| formula | symmetry | theory | result |
|---|---|---|---|
| NbCrB₃ | Cmcm, #63 | r2SCAN meta-GGA | Nb 4d orbital occupancy per atom 4.1; mean energy of the filled niobium 4d states measured from the Fermi level -4.42 eV; Cr 3d orbital occupancy per atom 5.0; mean energy of the filled chromium 3d states measured from the Fermi level -2.34 eV; B 2p orbital occupancy per atom 2.5; mean energy of the filled boron 2p states measured from the Fermi level -5.43 eV |
| Y₂Mg₃In | Fmmm, #69 | r2SCAN meta-GGA | Y 4d orbital occupancy per atom 2.4; mean energy of the filled yttrium 4d states measured from the Fermi level -1.29 eV; In 5s orbital occupancy per atom 1.4; mean energy of the filled indium 5s states measured from the Fermi level -5.68 eV; In 5p orbital occupancy per atom 3.2; mean energy of the filled indium 5p states measured from the Fermi level -1.84 eV |
| YCu₂Al₄ | Pnma, #62 | r2SCAN meta-GGA | Y 4d orbital occupancy per atom 2.5; mean energy of the filled yttrium 4d states measured from the Fermi level -2.56 eV; Cu 3d orbital occupancy per atom 9.7; mean energy of the filled copper 3d states measured from the Fermi level -4.04 eV; Al 3p orbital occupancy per atom 2.3; mean energy of the filled aluminum 3p states measured from the Fermi level -3.49 eV |
| La₅Cu₄Zn | P4/mmm, #123 | r2SCAN meta-GGA | La 5d orbital occupancy per atom 2.4; mean energy of the filled lanthanum 5d states measured from the Fermi level -1.82 eV; La 4f orbital occupancy per atom 0.2; mean energy of the filled lanthanum 4f states measured from the Fermi level -1.32 eV; Cu 3d orbital occupancy per atom 9.7; mean energy of the filled copper 3d states measured from the Fermi level -3.02 eV |
| Sc3InAl2 | P4/mmm | r2SCAN meta-GGA | Al 3p orbital occupancy per atom 2.5; mean energy of the filled aluminum 3p states measured from the Fermi level -2.47 eV |
| CsRuV₂O₈ | C2/m, #12 | r2SCAN meta-GGA | Cs 5p orbital occupancy per atom 6.0; centroid of the occupied Cs 5p PDOS (E_VBM = 0) -5.91 eV; Ru 4d orbital occupancy per atom 5.4; centroid of the occupied Ru 4d PDOS (E_VBM = 0) -4.26 eV; V 3d orbital occupancy per atom 3.0; centroid of the occupied V 3d PDOS (E_VBM = 0) -3.32 eV |
| ordered Cs₀.₇₅Na₀.₂₅Si | Cmcm, #63 | r2SCAN meta-GGA | Cs 5p orbital occupancy per atom 5.9; centroid of the occupied Cs 5p PDOS (E_VBM = 0) -9.57 eV; Si 3p orbital occupancy per atom 3.1; centroid of the occupied Si 3p PDOS (E_VBM = 0) -1.54 eV |
| Ba₂Mn₂PuN₆ | R-3m, #166 | r2SCAN meta-GGA | Pu 5f orbital occupancy per atom 5.1; mean energy of the filled plutonium 5f states measured from the Fermi level -1.26 eV; N 2p orbital occupancy per atom 4.0; mean energy of the filled nitrogen 2p states measured from the Fermi level -3.48 eV |
| RhB | Pnma, #62 | r2SCAN meta-GGA | Rh 4d orbital occupancy per atom 8.1; mean energy of the filled rhodium 4d states measured from the Fermi level -3.49 eV; B 2p orbital occupancy per atom 2.4; mean energy of the filled boron 2p states measured from the Fermi level -5.61 eV |
| La2Au3Zn | Fmmm | r2SCAN meta-GGA | Zn 3d orbital occupancy per atom 10; mean energy of the filled zinc 3d states measured from the Fermi level -7.56 eV |
| La3Ta2N5S2 | I4/mmm | r2SCAN meta-GGA | N 2p orbital occupancy per atom 4.1; centroid of the occupied N 2p PDOS (E_VBM = 0) -2.83 eV; S 3p orbital occupancy per atom 4.7; centroid of the occupied S 3p PDOS (E_VBM = 0) -2.27 eV |
| Ca₂Rh₄CuAs₃ | P-4m2, #115 | r2SCAN meta-GGA | As 4p orbital occupancy per atom 3.7; mean energy of the filled arsenic 4p states measured from the Fermi level -4.44 eV |
| Sc₂Mg₂Ni₃ | R-3m, #166 | r2SCAN meta-GGA | Sc 3d orbital occupancy per atom 2.1; mean energy of the filled scandium 3d states measured from the Fermi level -1.93 eV; Ni 3d orbital occupancy per atom 9.0; mean energy of the filled nickel 3d states measured from the Fermi level -1.84 eV |
| Ca₆Zn₅Si | Cmmm, #65 | r2SCAN meta-GGA | Zn 3d orbital occupancy per atom 10; mean energy of the filled zinc 3d states measured from the Fermi level -7.23 eV; Si 3p orbital occupancy per atom 4.2; mean energy of the filled silicon 3p states measured from the Fermi level -1.63 eV |
| Sr2Ir3PtGe4 | P-4m2 | r2SCAN meta-GGA | Ge 4p orbital occupancy per atom 2.9; mean energy of the filled germanium 4p states measured from the Fermi level -3.94 eV |
| ZnAu2GeTe4 | I-42m | r2SCAN+rVV10 | Zn 3d orbital occupancy per atom 10; mean energy of the filled zinc 3d states measured from the Fermi level -7.69 eV; Au 5d orbital occupancy per atom 9.7; mean energy of the filled gold 5d states measured from the Fermi level -4.27 eV; Ge 4s orbital occupancy per atom 1.5; mean energy of the filled germanium 4s states measured from the Fermi level -9.71 eV |
| RaSbO2Cl | Cmcm | r2SCAN meta-GGA | Cl 3p orbital occupancy per atom 5.8; centroid of the occupied Cl 3p PDOS (E_VBM = 0) -2.64 eV |
| Tl₃CeSb₃Se₈ | R-3m, #166 | r2SCAN+rVV10 | Tl 6s orbital occupancy per atom 1.9; centroid of the occupied Tl 6s PDOS (E_VBM = 0) -5.00 eV; Tl 6p orbital occupancy per atom 1.0; Ce 5d orbital occupancy per atom 2.1; Ce 4f orbital occupancy per atom 1.0; centroid of the occupied Ce 4f PDOS (E_VBM = 0) -1.41 eV |
| SrCa₂Fe₆As₆ | C2/m, #12 | r2SCAN meta-GGA | Fe 3d orbital occupancy per atom 6.7; mean energy of the filled iron 3d states measured from the Fermi level -3.01 eV; As 4s orbital occupancy per atom 1.7; mean energy of the filled arsenic 4s states measured from the Fermi level -11.66 eV; As 4p orbital occupancy per atom 4.3; mean energy of the filled arsenic 4p states measured from the Fermi level -3.66 eV |
| RbCaMnCl5 | C2/c | r2SCAN+U+rVV10 | Rb 4p orbital occupancy per atom 6.0; centroid of the occupied Rb 4p PDOS (E_VBM = 0) -8.76 eV; Mn 3d orbital occupancy per atom 5.2; centroid of the occupied Mn 3d PDOS (E_VBM = 0) -2.37 eV; Cl 3p orbital occupancy per atom 5.7; centroid of the occupied Cl 3p PDOS (E_VBM = 0) -1.66 eV |
| Mg6HfO8 | Fm-3m | r2SCAN meta-GGA | Hf 5d orbital occupancy per atom 1.9; centroid of the occupied Hf 5d PDOS (E_VBM = 0) -3.31 eV; O 2p orbital occupancy per atom 5.4; centroid of the occupied O 2p PDOS (E_VBM = 0) -1.92 eV |
| BiInF4 | I41/amd | r2SCAN meta-GGA | Bi 6s orbital occupancy per atom 1.9; centroid of the occupied Bi 6s PDOS (E_VBM = 0) -9.74 eV; Bi 6p orbital occupancy per atom 1.0; centroid of the occupied Bi 6p PDOS (E_VBM = 0) -6.03 eV; In 5s orbital occupancy per atom 1.8; centroid of the occupied In 5s PDOS (E_VBM = 0) -1.48 eV |
| Er4YAl15 | R-3m | r2SCAN meta-GGA | Er 5d orbital occupancy per atom 2.7; mean energy of the filled erbium 5d states measured from the Fermi level -2.48 eV; Y 4d orbital occupancy per atom 2.6; mean energy of the filled yttrium 4d states measured from the Fermi level -2.39 eV; Al 3p orbital occupancy per atom 2.0; mean energy of the filled aluminum 3p states measured from the Fermi level -3.33 eV |
| KNa₄CuO₂S | P4/mmm, #123 | r2SCAN meta-GGA | K 3p orbital occupancy per atom 5.9; centroid of the occupied K 3p PDOS (E_VBM = 0) -13.25 eV; Cu 3d orbital occupancy per atom 9.5; centroid of the occupied Cu 3d PDOS (E_VBM = 0) -1.42 eV; O 2p orbital occupancy per atom 5.3; centroid of the occupied O 2p PDOS (E_VBM = 0) -2.47 eV |